Simulation summary

r2SCAN meta-GGA run on cubic Mn₅Al₈ in I4̄3m finished: log moment slope with log volume = 1.04, hydrostatic bulk modulus = 104 GPa